Simulation summary

According to r²SCAN ΔSCF, the lithium–vacancy complex (Li_Be–V_O) in wurtzite beryllia (P6₃mc) (charge +1, atom: Li with 3 O at 1.77 to 1.80 Å, part of the defect) (remark: such values missed their lab check, which had only other elements) has a Li 1s binding energy minus that of lithium substituting for beryllium in charge state -1 of 2.41 eV, an initial-state component of the Li 1s XPS chemical shift, referenced to lithium substituting for beryllium in the -1 charge state of 2.23 eV and a final-state component of the Li 1s CLS (vs. Li_Be with q = -1) of 0.18 eV.